Simulation summary

Task: estimate the ωB97M-V//ωB97X-D3(BJ) result for the MoCl$_5$···Si(CH$_3$)(OSiH$_3$)$_3$ reactant complex on the gas-phase pathway to Mo(CH$_3$)Cl$_4$ + SiCl(OSiH$_3$)$_3$ (doublet; second reactant: a molecular model of a methyl; surface modeled: a low-k organosilicate) (remark: not checked against measurements).
Answer: enthalpy relative to the separated reactants at 298 K -40.5 kJ mol⁻¹

Task: estimate the ωB97M-V//ωB97X-D3(BJ) result for the reactant complex of the gas-phase abstraction Co(tmeda)Cl2 + SiH3 → Co(tmeda)Cl + SiH3Cl (triplet; tmeda: tetramethylethylenediamine) (remark: not checked against measurements; spin-contaminated).
Answer: enthalpy relative to the separated reactants at 298 K -90.1 kJ mol⁻¹

Q: What does ωB97M-V//ωB97X-D3(BJ) give for the product complex of the gas-phase ligand exchange RhCl3 + Al(CH3)3 → Rh(CH3)Cl2 + Al(CH3)2Cl (singlet) (remark: not checked against measurements; a ground state's spin is unsure)?
A: The enthalpy relative to the separated reactants at 298 K is -351.5 kJ mol⁻¹.

Task: estimate the PW6B95-D3(BJ)//ωB97X-D3(BJ) result for the reactant complex of the gas-phase oxidative addition Ru(chd)(CO)2 + SiH2Cl2 → RuH(SiHCl2)(chd)(CO)2 (singlet; chd: 1,3-cyclohexadiene) (remark: not checked against measurements).
Answer: enthalpy relative to the separated reactants at 298 K -49.9 kJ mol⁻¹